First-principles data

| compound | space group | case | method | remark | E$_{step}$ per period along the step [meV] | step energy per unit length [meV/Å] |
|---|---|---|---|---|---|---|
| Co | P63/mmc | step along [1-210] (that of faces tilted towards (10-10)) on the (10-11) surface, unreconstructed, terrace ending in a close pair of planes, one layer high, from the vicinal (20-21) surface with terraces 8.0 Å wide, second lowest-energy edge termination in PBEsol, whose least coordinated atom is Co with 6 neighbours | LDA on rescaled PBEsol geometries | the same calculation in r2SCAN+rVV10 missed its lab check; depends on the convention for the terraces' area, here their perpendicular projection | 547 | 225.2 |